According to DFT-r2SCAN, CrRu5Ga4 [No. 123] has a modulus of elasticity in shear of 112 GPa, a Young's modulus of 288 GPa, a transverse contraction ratio of 0.29, a theoretical density of 10.4 g/cm^3, a bulk modulus −V(∂P/∂V) of 227 GPa and a universal anisotropy of 0.21.

At the r²SCAN+rVV10 level, BaCaZnAs2 [No. 36] shows an electron effective mass m_e* along the a direction of 0.15 m_e, a c-axis electron effective mass of 0.65 m_e and an electron effective mass along b of 1.0 m_e.